Computed values

1. NaGeO$_6$I in P312, biaxial ε$_∥$ = -3%, (0001) plane: HSE06 hybrid DFT relative change in the (0001) interplanar spacing 2.069 %